{"formula": "a-InGaZnO₄", "case": "In atom (with a share of the trapped electrons; neighbours O at 2.14, 2.19, 2.25, 2.32 and 2.40 Å; nearest metal Zn at 2.73 Å; 2.82 Å from the defect) at interstitial H (charge -1; as a hydroxyl; nearest metals Zn at 2.4 Å, Zn at 2.6 Å, In at 2.8 Å, In at 2.8 Å and In at 2.9 Å)", "xc": "r²SCAN", "remark": "not checked against measurements; a learned potential made the glass; it may ionize in a larger cell; metals trap two of the electrons, and in HSE06 such forms are almost never as stable as charge +1; without the cell's charged background, about 0.2 eV higher per unit of positive charge; with the core hole its sign may differ", "initial-state In 1s core-level shift (CLS) from the mean In binding energy in the defect-free film [eV]": 0.03, "In 1s binding energy shift in the initial-state approximation, relative to the same atom without the defect [eV]": 0.19}